Computed values

## trigonal KNb$_{2}$O$_{4}$F$_{2}$ (#154), start: r²SCAN
G0W0 from r²SCAN results
G0W0 quasiparticle weight at the Fermi level (r2SCAN starting point): 0.59
reduction in band dispersion at E$_{F}$ by G₀W₀ corrections to r²SCAN: 6 %
G0W0 occupied bandwidth (r2SCAN starting point): 0.57 eV

## monoclinic Sb$_{3}$O$_{5}$F$_{4}$ (#15), start: r²SCAN
G0W0 from r²SCAN results
G0W0 quasiparticle weight at the Fermi level (r2SCAN starting point): 0.59
reduction in band dispersion at E$_{F}$ by G₀W₀ corrections to r²SCAN: -7 %
G0W0 occupied bandwidth (r2SCAN starting point): 1.55 eV

## cubic Ba$_{4}$ScNb$_{3}$O$_{12}$ (#229), start: r²SCAN
G0W0 from r²SCAN results
G0W0 quasiparticle weight at the Fermi level (r2SCAN starting point): 0.61
reduction in band dispersion at E$_{F}$ by G₀W₀ corrections to r²SCAN: 8 %
G0W0 occupied bandwidth (r2SCAN starting point): 0.51 eV

## rhombohedral TaNbO$_{3}$F$_{3}$ (#160), start: r²SCAN
G0W0 from r²SCAN results
G0W0 quasiparticle weight at the Fermi level (r2SCAN starting point): 0.55
reduction in band dispersion at E$_{F}$ by G₀W₀ corrections to r²SCAN: 9 %
G0W0 occupied bandwidth (r2SCAN starting point): 0.42 eV

## tetragonal InNb$_{2}$O$_{4}$F$_{2}$ (#141), start: r²SCAN
G0W0 from r²SCAN results
G0W0 quasiparticle weight at the Fermi level (r2SCAN starting point): 0.55
reduction in band dispersion at E$_{F}$ by G₀W₀ corrections to r²SCAN: 3 %
G0W0 occupied bandwidth (r2SCAN starting point): 0.71 eV

## rhombohedral Zr$_{2}$CN (#166), start: r²SCAN
G0W0 from r²SCAN results
G0W0 quasiparticle weight at the Fermi level (r2SCAN starting point): 0.74
reduction in band dispersion at E$_{F}$ by G₀W₀ corrections to r²SCAN: -4 %
G0W0 occupied bandwidth (r2SCAN starting point): 6.99 eV

## cubic K$_{3}$BaBi$_{4}$O$_{12}$ (#229), start: r²SCAN
G0W0 from r²SCAN results
G0W0 quasiparticle weight at the Fermi level (r2SCAN starting point): 0.66
reduction in band dispersion at E$_{F}$ by G₀W₀ corrections to r²SCAN: -30 %
G0W0 occupied bandwidth (r2SCAN starting point): 14.01 eV

## cubic NaSnS$_{2}$ (#227), start: r²SCAN
G0W0 from r²SCAN results
G0W0 quasiparticle weight at the Fermi level (r2SCAN starting point): 0.64
reduction in band dispersion at E$_{F}$ by G₀W₀ corrections to r²SCAN: -1 %
G0W0 occupied bandwidth (r2SCAN starting point): 1.11 eV

## cubic SbI$_{2}$ (#227), start: r²SCAN
G0W0 from r²SCAN results
G0W0 quasiparticle weight at the Fermi level (r2SCAN starting point): 0.60
reduction in band dispersion at E$_{F}$ by G₀W₀ corrections to r²SCAN: 1 %
G0W0 occupied bandwidth (r2SCAN starting point): 0.71 eV

## orthorhombic Cs$_{2}$Au$_{3}$ (#71), start: r²SCAN
G0W0 from r²SCAN results
G0W0 quasiparticle weight at the Fermi level (r2SCAN starting point): 0.73
reduction in band dispersion at E$_{F}$ by G₀W₀ corrections to r²SCAN: -2 %
G0W0 occupied bandwidth (r2SCAN starting point): 7.03 eV

## TlBa2PbO6 (Pmna), start: r²SCAN
G0W0 from r²SCAN results
G0W0 quasiparticle weight at the Fermi level (r2SCAN starting point): 0.55
reduction in band dispersion at E$_{F}$ by G₀W₀ corrections to r²SCAN: -6 %
G0W0 occupied bandwidth (r2SCAN starting point): 11.93 eV

## K4Sn3Nb8O24 (R3m), start: r²SCAN
G0W0 from r²SCAN results
G0W0 quasiparticle weight at the Fermi level (r2SCAN starting point): 0.62
reduction in band dispersion at E$_{F}$ by G₀W₀ corrections to r²SCAN: 2 %
G0W0 occupied bandwidth (r2SCAN starting point): 0.44 eV